{"formula": "NaNpCO5", "sg": "Pmn21", "case": "(100) surface, 4.9 Å film", "xc": "BEEF-vdW", "magnetic moment [μB per atom]": 0.25}
{"formula": "MgHf5N6", "sg": "C2/m", "case": "(010) surface, 4.7 Å film", "xc": "vdW-DF2", "theoretical band gap [eV]": 0.00}
{"formula": "Li₄BaBi₂", "sg": "R-3m, #166", "case": "(10-11) slab, thickness t = 12.4 Å", "xc": "r²SCAN", "surface energy [J/m²]": 0.43}
{"formula": "TaFeGe", "sg": "P-62m, #189", "xc": "GGA-PBEsol", "bulk modulus [GPa]": 237}
{"formula": "Nb₁₄WZn", "sg": "P4/mmm, #123", "case": "W_Nb (q = 0) defect (site 1 of 5), supercell size: 32 atoms, reference: pure elements", "xc": "r²SCAN", "formation energy [eV]": 0.00}
{"formula": "MnAl₂Ge", "sg": "Cmcm, #63", "case": "(001) slab, thickness t = 3.9 Å", "xc": "HSE12", "remark": "doubtful", "work function [eV]": 4.42}
{"formula": "MgCdZn₄O₆", "sg": "C2/m, #12", "xc": "HSE", "theoretical band gap [eV]": 2.54}
{"formula": "Mg₃La₂YZn₆In₃", "sg": "F222, #22", "xc": "SOGGA", "remark": "doubtful: it includes the strain energy of another functional's geometry", "formation energy [eV per atom]": -0.31}
{"formula": "NbSiSb", "sg": "P4/nmm, #129", "case": "(100) slab, thickness t = 9.1 Å", "xc": "GGA-PBEsol", "density of states within about 0.2 eV of the Fermi level [states/eV per atom]": 0.557}
{"formula": "CaCuO2", "sg": "Cmcm", "case": "(001) surface, 5.7 Å film", "xc": "HSE", "work function [eV]": 3.70}
{"formula": "AgZnGa", "sg": "P3m1, #156", "xc": "HSE", "remark": "doubtful: it includes the strain energy of another functional's geometry", "formation energy [eV per atom]": 0.00}
{"formula": "LaRuSbO₆", "sg": "P312, #149", "case": "(11-20) slab, thickness t = 10.5 Å", "xc": "N12", "ionization energy [eV]": 4.77}